First-principles data

a single Pt adatom on one layer of pseudomorphic Pt on Ru(0001) | RPBE (remark: the same calculation in r2SCAN+rVV10 missed its lab check on metal adatoms; the added element's arrangement is assumed) | adsorption energy from the free atom (negative if bound) -3.303 eV
gas-phase reaction ZnCl(hfac) → ZnCl + hfac, hfac: hexafluoroacetylacetonato | a collision-limit estimate on ωB97M-V//PBE0-D3(BJ) (remark: not checked against measurements) | log10 of an upper bound on the high-pressure rate constant in s⁻¹ (200 °C) -25.7 | log10 of an upper bound on the high-pressure rate constant in s⁻¹ (300 °C) -17.7 | log10 of an upper bound on the high-pressure rate constant in s⁻¹ (400 °C) -12.2
clean (110) surface of tungsten, reaction AlMe2(OiPr) → AlMe(OiPr)* + Me* (AlMe2(OiPr) = isopropoxodimethylaluminium), 1.13 nm² cell, gas at 10 Pa | transition-state theory on r2SCAN+rVV10 (remark: this method missed its lab check on sticking probabilities; an unconfirmed saddle; the product can fall back, so it assumes a further step that takes 1 s; with estimated vibrations) | log10 of the net rate per site in s⁻¹, ignoring competing reactions (150 °C) 4.4 | log10 of the net rate per site in s⁻¹, ignoring competing reactions (250 °C) 4.3 | log10 of the net rate per site in s⁻¹, ignoring competing reactions (350 °C) 4.0 | log10 of the net rate per site in s⁻¹, ignoring competing reactions (450 °C) 3.6
hydroxylated monoclinic ZrO2(-111), with 4.5 bridging OH per nm², carrying the product of O-H* + Ru(tmm)(CO)3 → O-Ru(CO)3(tmm·H)*, reaction Ru(CO)3(tmm·H)* + H2 → Ru(CO)2(tmm·H)(H2)* + CO, 1.33 nm² cell, gas at 10 Pa | transition-state theory on r2SCAN+rVV10 (remark: not checked against measurements; a lower path may exist; the ligand could probably leave far faster unaided) | log10 of the net rate per site in s⁻¹, ignoring competing reactions (150 °C) -6.8 | log10 of the net rate per site in s⁻¹, ignoring competing reactions (250 °C) -4.4 | log10 of the net rate per site in s⁻¹, ignoring competing reactions (350 °C) -2.7 | log10 of the net rate per site in s⁻¹, ignoring competing reactions (450 °C) -1.6
amorphous phase of In-Ga-Zn-O with 1:2:1 cation stoichiometry, In atom (neighbours O at 2.07, 2.08, 2.12, 2.14 and 2.18 Å; nearest metal Zn at 2.87 Å; 5.19 Å from the defect) at an O vacancy holding one H (charge 0; as H on metal; the missing O was bonded to 1 In and 2 Ga; nearest metals Ga at 1.9 Å, In at 2.6 Å, Ga at 2.7 Å, In at 3.0 Å and In at 3.6 Å) | HSE06 on r2SCAN geometries (remark: a learned potential made the glass; this form is never the stable one in HSE06) | net s spin on the atom (in its PAW sphere) 0.002 electrons | net p spin on the atom (in its PAW sphere) 0.002 electrons | net d spin on the atom (in its PAW sphere) 0.002 electrons
Rh (space group Fm-3m), free-standing 0.43 nm diameter [111] nanowire, 7 atoms per repeat | r²SCAN (remark: this method missed its lab check on elements' work functions; magnetic here, unlike the bulk, perhaps spuriously) | work function 4.21 eV
AuAl (space group P21/m), Au on Al's site paired with one Al vacancy, cell with β = 92° | r2SCAN + transition-state theory with r2SCAN vibrations (remark: this method missed its lab check on diffusion in compounds; a lower path may exist) | log10 of the defect's own diffusion coefficient in cm²/s at 300 °C (across (001)) -10.1
wurtzite GaN (space group P6$_{3}$mc), W on the Ga site, net spin 1 μB at charge +2 and 2 μB at charge +1 | DD-r2SCAN | transition level above valence band (+2/+1) 2.03 eV | transition level below conduction band (+2/+1) 1.66 eV
an O vacancy with added 2 F near the interface of orthorhombic Hf0.5Zr0.5O2(100) on amorphous SiO2, 0.7 Å into the orthorhombic Hf0.5Zr0.5O2 from interface 1 | HSE06 (remark: one site in one model) | net spin moment (charge state 0) 0.00 μB
otherwise H-covered Si(001)-2×1, with its top layer of Ge, band of the antisymmetric B-H stretch of BH2 bonded to two Ge (one mode per cell) at the reacting site after the step B2H6(g) → BH3* + BH3(g) (at the two atoms of one dimer (bare Ge and bare Ge)), 2.4 nm² cell | rev-vdW-DF2 (remark: the product may have lower forms) | mean length of the stretching bonds 1.203 Å
CH3CCH adsorbed on Si-terminated NbSi2(10-12) | detailed balance with unit sticking on optB88-vdW//rev-vdW-DF2 (remark: the same calculation in rev-vdW-DF2 missed its lab check on binding energies) | log10 of the desorption rate constant in s⁻¹ (200 °C) -8.2 | log10 of the desorption rate constant in s⁻¹ (300 °C) -3.7 | log10 of the desorption rate constant in s⁻¹ (400 °C) -0.6
α-quartz SiO2 (space group P3221), interstitial Ir, net spin 1 μB at charge +2 and 2 μB at charge +1, in a metastable form at charge +1 | DD-r2SCAN (remark: a lower electronic state was found; such values missed their lab check) | vertical emission energy if radiative (electron capture at charge +2) 4.40 eV | vertical photoionization energy (electron release from charge +1) 8.04 eV | vertical emission energy if radiative (hole capture at charge +1) 2.54 eV | vertical photoionization energy (hole release from charge +2) 6.18 eV
dissociation of adsorbed AlCl2I into AlCl2* and I* on Al-terminated θ-CuAl2(001) | harmonic transition-state theory on optB88-vdW//rev-vdW-DF2 (remark: the same calculation in rev-vdW-DF2 missed its lab check on barriers) | log10 of the forward rate constant in s⁻¹ (200 °C) 9.2 | log10 of the forward rate constant in s⁻¹ (300 °C) 9.8 | log10 of the forward rate constant in s⁻¹ (400 °C) 10.2 | log10 of the backward rate constant in s⁻¹ (300 °C, per site at unit coverages) 10.0 | log10 of the reaction probability per collision from the gas (300 °C) 0.0
a-Si$_{3}$N$_{4}$ with 4.3 NH$_{2}$/nm² and 4.3 NH/nm², reaction N-H* + benzaldehyde → N-(benzaldehyde·H)*, 1.16 nm² cell | ωB97M-V//r2SCAN+rVV10 (remark: r2SCAN+rVV10 missed its lab check on barriers; its edge-sharing tetrahedra may be unusually reactive; one patch of a glass that a learned potential made; the slab has a lower form) | activation barrier (from the adsorbed state) 1.13 eV | transition-state energy (relative to the separated reactants) 0.28 eV
Σ11 (441)/(-2-25)[1-10] asymmetric tilt grain boundary in fcc Ag | r2SCAN + Landauer transport (remark: this method missed its lab check; a lower structure may exist; may depend on the cell's size) | specific resistance 0.164 fΩ m² | mean electron reflection probability (incident from the (441) grain) 14.1 % | mean electron reflection probability (incident from the (-2-25) grain) 11.2 % | Landauer conductance per area 0.7729 ×10¹⁵ S/m²
the gas-phase dissociation Ga(MeCp) → Ga + MeCp | B2GP-PLYP-D3(BJ)//ωB97X-D3(BJ) (remark: not checked against measurements) | bond dissociation energy at 0 K 3.64 eV
SiCl3I adsorbed on Si-terminated C49-TiSi2(021) (axes a < c < b) | optB88-vdW//rev-vdW-DF2 (remark: the same calculation in rev-vdW-DF2 missed its lab check) | adsorption energy (negative if bound) -0.55 eV | formation energy (against HCl(g), SiH4(g), HI(g) and H2(g)) -3.64 eV
nickel silicide Ni$_{2}$Si (space group Pnma), boron displaced off-center from the nickel lattice site, the 4c Ni site whose nearest neighbor is Si at 2.29 Å | PBEsol (remark: not checked against measurements; a host atom left its site as it relaxed) | formation energy relative to that of B's most stable site (extreme Ni-rich limit, where a native defect costs no energy) 2.96 eV | formation energy relative to that of B's most stable site (extreme Si-rich limit, where a native defect costs no energy) 0.00 eV | formation energy relative to that of B's most stable site (chemical potentials midway between their two extremes) 1.33 eV
the gas-phase reaction Si(NMe2)3(OSiMe3) → Si(NMe2)3 + OSiMe3 | a collision-limit estimate on ωB97M-V//PBE0-D3(BJ) (remark: not checked against measurements) | log10 of an upper bound on the high-pressure rate constant in s⁻¹ (200 °C) -44.6 | log10 of an upper bound on the high-pressure rate constant in s⁻¹ (300 °C) -33.1 | log10 of an upper bound on the high-pressure rate constant in s⁻¹ (400 °C) -25.1
a Ge dangling bond (backed by three Si) with added H near the interface of SiO2 on relaxed Si0.75Ge0.25(001), 0.6 Å into the Si0.75Ge0.25 from interface 2 | HSE06 (remark: one site in one model; shallow levels aren't counted; a lower structure may be missing) | stable charge across the gap of Si0.75Ge0.25 0.00 e
zirconium ruthenium silicide ZrRuSi (space group P$\bar{6}$2m), r2SCAN structure | PBEsol | product ρλ of resistivity and mean free path (constant mean free path, along a) 39.3 ×10⁻¹⁶ Ω m² | product ρλ of resistivity and mean free path (constant mean free path, along c) 6.76 ×10⁻¹⁶ Ω m² | product ρλ of resistivity and mean free path (constant mean free path, from the conductivity's mean over directions) 15.1 ×10⁻¹⁶ Ω m²
TiO$_{2}$ in its rutile form, (111) film at +2% biaxial strain, space group C2/c, the ideal rutile cell's axes a ≤ b | LDA (remark: not checked against measurements; functionals give different space groups; undoped rutile TiO2 comes out much too soft) | ionic polarization from formal charges 0.0 μC/cm²
amorphous InGaZnO$_{4}$ with a low mass density of 5.24 g cm⁻³, Zn atom (neighbours O at 1.95, 2.03 and 2.09 Å; H at 1.53 Å; nearest metal Zn at 2.96 Å; 1.53 Å from the defect) at an O vacancy holding one H (charge -1; as H on metal; the missing O was bonded to 2 In and 1 Zn; nearest metals In at 1.6 Å, In at 1.8 Å, Zn at 2.2 Å, Zn at 2.6 Å and In at 3.4 Å) | r²SCAN (remark: not checked against measurements; a learned potential made the glass; metals trap two of the electrons, and in HSE06 such forms are almost never as stable as charge +1; without the cell's charged background, about 0.2 eV higher per unit of positive charge; with the core hole its sign may differ) | initial-state Zn 1s binding-energy shift (relative to its element's mean in the defect-free film) 0.53 eV | initial-state Zn 1s binding-energy shift (relative to the same atom without the defect) 0.98 eV
Zn and Ti co-doped wurtzite AlN (8.33% and 8.33% of cation sites, respectively), stress-free, one quasi-random Al40Zn4Ti4N48 cell, lowest unconstrained path found for polarization reversal in 48 formula units | r2SCAN+rVV10 (remark: not checked against measurements) | switching barrier 81.0 meV per formula unit